Calculated properties

## V2TiO5 (space group Cmcm), (001) surface, 14.6 Å film
HISS results
remark: doubtful: the result may have an error that comes from the set-up or the analysis
maximum local spin moment: 1.650 μB

## tetragonal Ag2Cl4CuLi (space group I-42m, No. 121)
rSCAN results
absorption edge at α = 10 μm⁻¹: 4.656 eV
optical reflectance for 589 nm light: 9.988 %
RI at 589 nm: 1.919
589 nm extinction coefficient: 0.086
RI at 193 nm: 2.168
193 nm extinction coefficient: 0.492

## tetragonal CuMoPt2 (space group P4/mmm, No. 123)
LDA results
mean density of states in a window of roughly ±0.2 eV centred on EF: 0.560 states/eV per atom
average band velocity magnitude at EF: 5.220 10⁵ m/s

## NaCl-type NNp, Hf_Np defect, 1 out of 16
HSE06 results
total spin magnetic moment of the cell: 51.18 μB
maximum local spin moment: 2.889 μB

## KGaH (space group C2/m), Ba substituting for K, 1 in 24
r2SCAN+D4 results
remark: doubtful
energy of substitution: -0.5 eV

## hexagonal B3Ru7 (space group P6_3mc, No. 186), O_B defect, 1 out of 12
PBEsol results
energy of substitution: 1.4 eV

## monoclinic AlN2Sc (space group Pm, No. 6), Va_N (q = 0) defect (site 5 of 8), 32-atom cell, chemical potentials of the pure elements
OFR2 results
remark: doubtful: it includes the strain energy of another functional's geometry
formation enthalpy: 5.4 eV

## YScPt (space group P31m)
optB88-vdW results
mean density of states in a window of roughly ±0.4 eV centred on EF: 1.008 states/eV per atom

## orthorhombic Ge2Sn (space group Cmcm, No. 63), (001) facet, H-passivated thin film, t = 13.7 Å
r2SCAN results
electron work function: 4.0 eV

## tetragonal Pt14TaV (space group P4/mmm, No. 123), Va_Pt (q = 0) defect (site 1 of 5), supercell size: 32 atoms
PBEsol results
mean density of states in a window of roughly ±0.4 eV centred on EF: 1.012 states/eV per atom

## tetragonal O4VY (space group I4_1/amd, No. 141), Br_O defect, 1 out of 24
r2SCAN results
total spin magnetic moment of the cell: 1.002 μB
maximum local spin moment: 0.886 μB

## tetragonal ClNU (space group P4/nmm, No. 129)
optPBE-vdW results
magnetic moment: 0.7 Bohr magnetons per atom

## MgAg3ZnGa (space group P21/m)
r2SCAN+SOC results
mean density of states in a window of roughly ±0.4 eV centred on EF: 0.262 states/eV per atom

## tetragonal Fe2MnNi3 (space group P4/nmm, No. 129), (101) facet, 9.9 Å thin film
PBEsol results
average nearest-neighbor distance ⟨dNN⟩: 2.427 Å
film thickness t from the outermost nuclear positions: 9.289 Å
smallest interatomic separation: 2.354 Å

## orthorhombic Ga2InSb3 (space group Cmc2_1, No. 36), (010) facet, 11.4 Å thin film
HISS results
computed band gap Eg: 1.0 eV

## tetragonal Al2MoRu3 (space group P4/mmm, No. 123), Zn_Al defect, 1 out of 8
r2SCAN results
mean density of states in a window of roughly ±0.4 eV centred on EF: 0.633 states/eV per atom

## monoclinic Ca4InPd (space group C2/c, No. 15)
MACE-MPA-0 (machine-learned potential) results
lowest optical-branch frequency at the BZ center (negative for an imaginary mode): 31.56 cm^-1

## orthorhombic LaMg2Pd (space group Cmcm, No. 63), (010) facet, 10.4 Å thin film
MVS results
electron work function: 2.7 eV

## monoclinic As6Ga5In2P (space group Cm, No. 8)
r2SCAN results
cell length a: 7.050 Å
b-axis length: 4.070 Å
c-axis lattice parameter: 23.50 Å

## fluorite-type PtSn2, Ir_Pt defect, 1 out of 8
MACE-MPA-0 (machine-learned potential) results
energy of substitution: 0.4 eV

## tetragonal CaPRu (space group P4/nmm, No. 129), (100) facet, 12.1 Å thin film
PBEsol results
E_surf: 1.4 J/m²

## Pb3S2Se (space group P4/mmm), neutral Pb vacancy (next to 6 S), 24-atom cell
HSE06 results
computed width of the largest electronic gap close to EF: 0.894 eV
computed highest occupied to lowest unoccupied eigenvalue gap: 0.000 eV

## L12 PtNi3 (space group Pm-3m), Ca substituting for Ni, 1 in 24
PBEsol results
cell length a: 3.636 Å
average distance from the impurity site to the 12 nearest atoms: 2.676 Å
ΔV_atom/V_atom: 2.950 %

## orthorhombic Cu4GeMg2S8Si (space group Amm2, No. 38)
PBEsol results
cell volume per atom: 19 Å³/atom

## rhombohedral BPt6SbSr2 (space group R-3m, No. 166), Al_B defect, 1 out of 4
r2SCAN results
cell length a: 6.089 Å
c-axis lattice parameter: 18.76 Å
average distance from the impurity site to the 6 nearest atoms: 2.407 Å
ΔV_atom/V_atom: 3.905 %

## monoclinic As3In4P (space group Pm, No. 6), H_i (q = 0) defect, supercell size: 32 atoms
HSE06 results
computed width of the largest electronic gap close to EF: 0.584 eV
computed highest occupied to lowest unoccupied eigenvalue gap: 0.000 eV

## hexagonal Cu4Ga2ScZr (space group P-6m2, No. 187), (11-20) facet, 8.3 Å thin film
PBEsol results
electron work function: 4.4 eV

## tetragonal Al2NbNi (space group P4/mmm, No. 123), (110) facet, 8.0 Å thin film
HSE06 results
remark: doubtful: it includes the strain energy of another functional's geometry
E_surf: 2.0 J/m²

## tetragonal FeIr4Zn (space group P4/mmm, No. 123)
PBEsol+DMFT results
remark: not the ground state
largest lasting magnetic moment of any d shell in the paramagnetic regime: 1.293 μB
largest instantaneous d-electron local moment: 2.176 μB
m*/m_band: 1.628

## hexagonal Co3Nb2Sn (space group P6_3/mmc, No. 194)
MACE-MPA-0 (machine-learned potential) results
B0: 201 GPa

## monoclinic PtSe4Ti (space group C2/m, No. 12), 2D sheet, 3 ML
HSE06+D3 results
energy of cleavage: 0.3 J/m²

## NbMoS3Se (space group Pm), sheet, 1 layer
r2SCAN+D3(BJ) results
remark: doubtful
electron work function: 6.0 eV